DFT results

| Crystal | Space group | Functional | Result |
|---|---|---|---|
| Co₂TiIn | Fm3̄m, no. 225 | r2SCAN meta-GGA | average volume per atom 14 Å3/atom |
| CoPd₃S(123̄2) surface | R3̄c, no. 167 | DFT (PBEsol) | specific surface energy 1.3 J m⁻² |